{"formula": "monoclinic Cu2 H3 K1 O10 Se2", "sg": "C2/m", "xc": "r²SCAN+U", "Curie–Weiss θ [K]": 3.6}